AgPS (space group Pnma)
functional: DFT-LDA
remark: doubtful: it includes the strain energy of another functional's geometry
E_f: -0.13 eV per atom

FePtCu2 (space group I-4m2)
functional: HSE
remark: doubtful: it includes the strain energy of another functional's geometry
E_f: -0.22 eV per atom

lanthanum diselenide (space group P2_1/c)
functional: PET-OMat-S (machine-learned potential)
E_f: -1.77 eV per atom

TiHf3Pb4O12 (space group Pm)
functional: optB88-vdW
remark: doubtful: it includes the strain energy of another functional's geometry
E_f: -2.82 eV per atom

Li4NaNBr2 (space group R-3m)
functional: r2SCAN+D3(BJ)-ATM
E_f: -1.19 eV per atom

Sc4AsTe3Se (space group Cm)
functional: HSE
E_f: -1.47 eV per atom

SnSbSe3 (space group R-3)
functional: PET-OMAD-S+D3(BJ) (machine-learned potential)
E_f: -0.22 eV per atom

ZnMg3Hg2SSe5 (space group Cm)
functional: DFT-LDA
remark: doubtful: it includes the strain energy of another functional's geometry
E_f: -0.81 eV per atom

Ru8SiGe7 (space group R3)
functional: MACE-MPA-0 (machine-learned potential)
E_f: -0.33 eV per atom

Co3Mo3Nb (space group P-6m2)
functional: HSE
E_f: 0.33 eV per atom

WZrMn2O8 (space group Cmmm)
functional: GAM
remark: not the ground state; doubtful: it includes the strain energy of another functional's geometry
E_f: -1.86 eV per atom

NbMnCdZnO6 (space group P1)
functional: r2SCAN+rVV10
E_f: -2.14 eV per atom

CuCr2N (space group Pmmn)
functional: HSE
remark: doubtful: it includes the strain energy of another functional's geometry
E_f: 0.51 eV per atom

Ga2Mg2Ca2Sr (space group R-3m)
functional: BEEF-vdW
remark: doubtful: it includes the strain energy of another functional's geometry
E_f: -0.25 eV per atom

Sn2BaTe3 (space group C2/c)
functional: TPSS
remark: doubtful: it includes the strain energy of another functional's geometry
E_f: -0.80 eV per atom

GeSi3C (space group R-3m)
functional: mBEEF
remark: doubtful: it includes the strain energy of another functional's geometry
E_f: 0.39 eV per atom

Ta2Nb2SeS11 (space group Pm)
functional: r2SCAN+D3(BJ)
E_f: -1.01 eV per atom

Ba5S4Te (space group Immm)
functional: HSE
E_f: -2.21 eV per atom

Sc3RhNi2Ge3 (space group Amm2)
functional: AM05
remark: doubtful: it includes the strain energy of another functional's geometry
E_f: -0.89 eV per atom

MoPd2Ge3 (space group Pmc21)
functional: r2SCAN+SOC
remark: doubtful: it includes the strain energy of another functional's geometry
E_f: -0.32 eV per atom

SnTiS3Se (space group Cm), two-dimensional structure, 1L
functional: rVV10
E_f: -0.75 eV per atom

SnHf2S6 (space group P-31m), two-dimensional structure, 1L
functional: rVV10
E_f: -1.16 eV per atom

Cd4Ge4As3P5 (space group Cm)
functional: PET-OMAD-S (machine-learned potential)
E_f: 0.04 eV per atom

Ca3LaInSnGe4 (space group Pm)
functional: GGA-PBEsol
E_f: -0.67 eV per atom